First-principles data

According to HSE, Ir on Hf's site in HfO2 (Pca21) has a lower end of the stable charge-state range of -3 e.
According to r²SCAN+rVV10, a rutile TiO2 supercell (8 formula units) with 1 Zn and 2 Sb substituting for Ti atoms (most stable arrangement identified, unstressed, Imm2 (No. 44)) (remark: not checked against measurements) has a greatest distance of any O atom from its ideal site of 0.10 Å.
According to HSE, an N vacancy near the interface of Si2N2O on Si(001) (4.6 Å into the amorphous Si2N2O from interface 2, at a site bonded to 3 Si, Fermi level at the VBM of Si, against N2 molecules) (remark: one site in one model; not checked against measurements) has a formation energy for a defect charge of +1 of 0.97 eV, a formation energy for a defect charge of 0 of 2.88 eV and a formation energy for a defect charge of -1 of 3.71 eV.
According to a collision-limit estimate on ωB97M(2)//PBE0-D3(BJ), the gas-phase reaction MgCp2 → MgCp + Cp (remark: not checked against measurements) has an upper-limit estimate of log10(k∞ / s⁻¹) at T = 200 °C of -17.1, an upper-limit estimate of log10(k∞ / s⁻¹) at T = 300 °C of -10.7 and an upper-limit estimate of log10(k∞ / s⁻¹) at T = 400 °C of -6.2.
At the r²SCAN level, a substitutional arsenic impurity at the aluminum site (As_Al) in wurtzite aluminium nitride (charge state -2) shows an average partial charge from Bader analysis of 2 aluminum atoms 3.6 Å away from the defect center of 2.40 e, a Bader charge on a single Al atom at 4.6 Å from the defect centre of 2.42 e, an average partial charge from Bader analysis of 2 nitrogen atoms 4.6 Å away from the defect center of -2.40 e and a Bader charge on a single N atom at 4.9 Å from the defect centre of -2.40 e.
According to one-shot HSE06 on r²SCAN+rVV10 orbitals and geometries, a free-standing (011) film of 8 cation layers cut from polar orthorhombic (Pca21) ZrO2 (polar axis c, at -1.5% biaxial strain, with 1 × (OH⁻ added on the positive face and H⁺ added on the negative face) per 37 Å² cell) (remark: not checked against measurements) has a surface energy (mean of both faces, relative to the equally strained crystal and free H2O at 0 K) of 1.03 J/m², an energy relative to the bulk monoclinic (P21/c) phase without strain and free H2O at 0 K of 371.1 meV per cation and an energy of the equally strained parent crystal relative to the unstrained bulk monoclinic (P21/c) phase of 76.9 meV per cation.
According to HISS, a substitutional nitrogen impurity (N_O) in amorphous In-Ga-Zn-O of composition In:Ga:Zn = 2:1:2 (EF = CBM, chemical-potential references ½N2, ½O2) (remark: a learned potential made the glass; not checked against measurements, and a related check on crystals missed; a single hole may be bound too weakly) has a standard deviation of the formation energy over sites, charge state 0 of 0.17 eV.
At the scalar-relativistic r²SCAN level, an isolated pair of neutral Al and Ge atoms (lowest electronic state found, relative to the separate atoms) (remark: not checked against measurements) shows an interatomic potential energy U(r) at r = 0.2 Å of 7954.8 eV, an interatomic potential energy U(r) at r = 0.25 Å of 4995.1 eV, an interatomic potential energy U(r) at r = 0.3 Å of 3267.0 eV, an interatomic potential energy U(r) at r = 0.35 Å of 2208.9 eV, an interatomic potential energy U(r) at r = 0.4 Å of 1541.4 eV and an interatomic potential energy U(r) at r = 0.45 Å of 1112.2 eV.